DFT results

Substitutional Ba on the Cs site (BaCs) in CsCaHF₂ [P4/mmm, No. 123] (sublattice concentration 1/8) was studied in DFT-HSE06 (remark: doubtful), where its net magnetic moment of the simulation cell (spin only) equals 0.250 μ_B and its maximum atom-resolved spin moment equals 0.015 μ_B.
Within BEEF-vdW, the (110) facet of Mg₂Zn₃Ga₄ [Fmmm, No. 69] (4.4 Å thin film) (remark: doubtful: the cells may differ in a second way, such as a distortion that only some of them made, so their differences needn't come from the stated change) is found to have a work function of 4.23 eV.
Within DFT-PBEsol, the (010) facet of YAu₆Al [C2/m, No. 12] (10.8 Å thin film) is found to have a work function of 4.51 eV.
The (110) facet of MgHf₂Zr [P4mm, No. 99] (6.6 Å thin film) was studied in DFT-r2SCAN, where its work function equals 3.71 eV.
Within DFT-PBEsol, a neutral native Mn interstitial (Mnᵢ) in MgMnTeO₆ [P312, No. 149] (27-atom supercell, referenced to the pure elements) (remark: not the ground state) is found to have an E_form of -1.00 eV.
K₂CaBr₄ [C2/m, No. 12] was studied in PET-OMat-S (machine-learned potential) (remark: without LO-TO splitting), where its maximum zone-center phonon frequency (no LO-TO splitting) equals 199 1/cm.
Within HISS, the (001) facet of NiSeS [P2₁3, No. 198] (11.3 Å thin film) (remark: doubtful) is found to have a theoretical E_gap of 0.39 eV.
Substitutional K on the Y site (KY) in M-yttrium tantalate (sublattice concentration 1/8) was studied in DFT-HSE06, where its substitutional energy equals 10.95 eV.
The (100) facet of HfNbPd [P4/nmm, No. 129] (6.8 Å thin film) was studied in DFT-PBEsol, where its work function equals 3.65 eV.
Substitutional Pb on the Ga site (PbGa) in LaGa₃ [P6₃/mmc, No. 194] (sublattice concentration 1/18) was studied in DFT-HSE06, where its density of electronic states g(E) within roughly 0.4 eV on either side of the Fermi level equals 0.234 states/eV per atom.
monoclinic barium carbonate was studied in DFT-HSE06, where its theoretical widest DOS gap near the Fermi level E_F equals 6.259 eV and its theoretical gap between the highest occupied and lowest unoccupied levels equals 6.259 eV.
RhPt₂Ni₅ [I4/mmm, No. 139] was studied in DFT-PBEsol, where its magnetic moment equals 0.50 Bohr magnetons per atom.
Within DFT-PBEsol, rhombohedral bismuth [R-3m, No. 166] (remark: doubtful) is found to have a density of electronic states g(E) within roughly 0.4 eV on either side of the Fermi level of 0.251 states/eV per atom.
Within r2SCAN+SOC, the (001) facet of TiW₂ [I4/mmm, No. 139] (9.5 Å thin film) is found to have a work function of 4.03 eV.
Nb₂MoVS₈ [P-6m2, No. 187] was studied in HSE06+D3(BJ), where its ΔE_f equals -1.17 eV atom⁻¹.
Sr₂TiRuO₆ [Fm-3m, No. 225] was studied in DFT-HSE06, where its magnetic moment equals 0.20 Bohr magnetons per atom.
The (101) facet of BeCu₂I₄ [I-42m, No. 121] (21.0 Å thin film) was studied in DFT-r2SCAN, where its electron affinity (EA) equals 2.49 eV.
The (110) facet of LaY₄Ag [P4/mmm, No. 123] (10.1 Å thin film) was studied in HISS+SOC, where its work function equals 2.80 eV.
The (110) facet of RhPd₅ [P4/mmm, No. 123] (3.9 Å thin film) was studied in DFT-r2SCAN, where its work function equals 5.05 eV.
Substitutional P on the S site (PS) (site 5 of 6) in HgZn₅S₆ [P3m1, No. 156] (sublattice concentration 1/24) was studied in r2SCAN+D3(BJ)-ATM, where its substitutional energy equals 2.54 eV.
Within HSE03, neutral Ni on the Zn site (NiZn) in ZrNi₂Zn₃ [P6/mmm, No. 191] (36 atoms per supercell) is found to have a density of electronic states g(E) within roughly 0.4 eV on either side of the Fermi level of 0.498 states/eV per atom.
Within DFT (LDA), Ta₂Nb₂C₅ [Cm, No. 8] is found to have a theoretical E_gap of 0.00 eV.
The (110) facet of TiRu₃RhAl₃ [P4mm, No. 99] (10.6 Å thin film) was studied in SG4, where its work function equals 4.62 eV.
Within r2SCAN+SOC, the (10-11) surface of Au2Sn3 [R-3c] (11.7 Å film) is found to have a density of electronic states g(E) within roughly 0.2 eV on either side of the Fermi level of 0.447 states/eV per atom.
The (001) facet of Tl₂HgSiSe₄ [I-42m, No. 121] (13.4 Å thin film) was studied in DFT-r2SCAN, where its surface energy equals 0.66 J m-2.
Sb substituting for Se (site 4 of 7) in Hf3Ta2S3Se7 [P3m1] (1 in 21) was studied in rVV10, where its substitutional energy equals 2.42 eV.
A neutral vacancy on the Pt sublattice (VPt) (site 1 of 4) in ScFe₂Pt₉ [P4/mmm, No. 123] (24 atoms per supercell) was studied in DFT-r2SCAN (remark: not the ground state), where its mean outward relaxation of the nearest neighbours around the defect equals -0.011 Å and its maximum atomic displacement in the host lattice equals 0.024 Å.
Within DFT (LDA), the (11-20) facet of La₂CoSi [R3m, No. 160] (10.1 Å thin film) (remark: doubtful: it includes the strain energy of another functional's geometry) is found to have a surface energy of 1.10 J m-2.
Neutral Al on the Zn site (AlZn) in Zn₂CrAl₃O₈ [R-3m, No. 166] (28-atom supercell, referenced to the pure elements) was studied in DFT-PBEsol, where its E_form equals -1.01 eV.
Sr2Pt2In [C2/c] was studied in r2SCAN+D3(BJ)-ATM (remark: doubtful: it includes the strain energy of another functional's geometry), where its ΔE_f equals -0.93 eV atom⁻¹.
Within mBEEF, Sm₂O₂S (samarium oxysulfide) [P-3m1, No. 164] is found to have a magnetic moment of 2.00 Bohr magnetons per atom.
Substitutional Cu on the Fe site (CuFe) in Fe₃CoSi₄ [R3, No. 146] (sublattice concentration 1/12) was studied in PET-OMat-S (machine-learned potential), where its substitutional energy equals 0.83 eV.